DFT results

When a Si atom (in Cl3Si; bonded to 3 Cl, and to In of the surface) of the adsorbed product of the step Si2Cl6 → SiCl3* + SiCl3* (SiCl3 = trichlorosilyl) on bare (110) face of InP (coverage 0.68 per nm²) is calculated with r²SCAN+rVV10 (remark: the product may have lower forms), the minimum bond distance r_min(Si–Cl) is 2.05 Å, the length of the longest silicon–chlorine bond is 2.14 Å, the Si(adsorbate)-In(surface) bond distance is 2.62 Å and the z coordinate relative to the highest non-hydrogen atom of the slab without adsorbate is 2.0 Å.
We ran harmonic transition-state theory on optB88-vdW//rev-vdW-DF2 on the splitting of adsorbed H₂ into 2 adsorbed hydrogen atoms on the molybdenum (110) surface carrying 3.6 PF₃ species per square nanometer (1.12 nm² cell) (remark: the same calculation in rev-vdW-DF2 missed its lab check on clean surfaces' barriers; any barrier to entering the layer is left out) and found that its log10(s_r) at 300 °C, with s_r the reactive sticking coefficient without blocking by the layer is 0.0.
We ran DD-r²SCAN on the Hf–vacancy complex (Hf_Si–V_N) in beta-silicon nitride (P6₃/m, no. 176) (on the N site with 3 Si neighbours at a mean 1.73 Å, net spin 1 μB at charge 0 and 0 μB at charge -1) (remark: such barriers missed their lab check, and real ones can be far lower) and found that its classical electron-capture energy barrier from the crossing of the configuration-coordinate curves, initial charge 0 is 2.41 eV, its ΔE_b for e⁻ capture (Marcus), initial charge state 0 is 2.17 eV and its nonradiative hole capture barrier in the Marcus approximation, charge state -1 before capture is 2.34 eV.
When interstitial O near the interface of amorphous Al2O3 on amorphous SiO2 (0.3 Å into the amorphous SiO2 from interface 2, bonded to 1 Al + 1 O + 1 Si at charge 0, bonded to 3 Al at charge -2) is calculated with DFT-HSE06 (remark: one site in one model; its depth differs with its charge), the total spin moment in charge state -1 is 1 μ_B, the distance from the O atom to its nearest bonded neighbor, Al, in the -1 charge state is 1.831 Å, the atomic charge of O in the intrinsic atomic orbital basis, charge state -1 is -0.67 e and the Hirshfeld spin population of the most spin-polarized atom, O, charge state -1 is 0.47 μ_B.
When RuSi (Pm-3m) (in shear on (110) along [001], other stresses relaxed) is calculated with DFT-r2SCAN (remark: past the first instability in r2SCAN), the true (Cauchy) shear stress when sheared by 35% is 16.7 GPa.
We ran RPBE//rev-vdW-DF2 on RuCl4 adsorbed on Al-terminated RuAl(100) precovered with 14.9 Al per nm² (1.07 nm² cell) (remark: the same calculation in rev-vdW-DF2 missed its lab check on clean surfaces; an adsorbed state may be short-lived; the layer is metastable) and found that its E_ads (negative if bound) is -4.36 eV and its change in E_ads with respect to the pristine surface (positive = less strongly bound) is 1.14 eV.
When a-Al-Sn-Zn-O (Al:Sn:Zn = 1:2:4) containing an H_i defect is calculated with DFT-r2SCAN (remark: a learned potential made the glass; not checked against measurements; the RPA puts such levels lower in energy), the SD over sites of the (+1/-1) CTL (hydridic H only at q = -1) is 0.25 eV.
When the bond scission of adsorbed CHCHCHCHCO that gives CCHCHCHCO* and H* on platinum (111) is calculated with RPBE//rev-vdW-DF2 (remark: not checked against measurements), the ΔE_rxn (species adsorbed separately) is 0.02 eV.